Simulation summary

1. CaHf3N4 (P63/mmc), Nb substituting for Ca, 1 in 6: r²SCAN mean density of states in a window of roughly ±0.4 eV centred on EF 0.239 states/eV per atom
2. Zr4CuAs (P4/mcc), lithium-for-copper substitution, 1 in 4: HSE mean density of states in a window of roughly ±0.4 eV centred on EF 0.683 states/eV per atom
3. Zr2TiC3 (I4/mmm), neutral vacant titanium site, 30-atom cell: GGA-PBEsol mean density of states in a window of roughly ±0.4 eV centred on EF 0.296 states/eV per atom
4. Zr4GaPN2 (P-6m2), neutral vacant phosphorus site, 32-atom cell: HSE mean density of states in a window of roughly ±0.4 eV centred on EF 0.287 states/eV per atom
5. Ba4PtPdBr2 (P2/m), neutral vacant barium site (next to 3 Br, 1 Pd and 2 Pt), 32-atom cell: GGA-PBEsol mean density of states in a window of roughly ±0.4 eV centred on EF 0.500 states/eV per atom
6. FeCoGa2 (P4/mmm), neutral vacant iron site, 32-atom cell: GGA-PBEsol mean density of states in a window of roughly ±0.4 eV centred on EF 0.862 states/eV per atom, spin polarization near the Fermi level -22.69 %, net magnetic moment of the simulation cell (spin only) 2.047 Bohr magnetons, largest local magnetic moment (spin contribution) 1.099 Bohr magnetons
7. Ti7Nb3Ga3Sb3 (P-62m), neutral gallium on the antimony site, 32-atom cell: AM05 mean density of states in a window of roughly ±0.4 eV centred on EF 0.871 states/eV per atom
8. IrGe4 (P3121): HSE mean density of states in a window of roughly ±0.4 eV centred on EF 0.161 states/eV per atom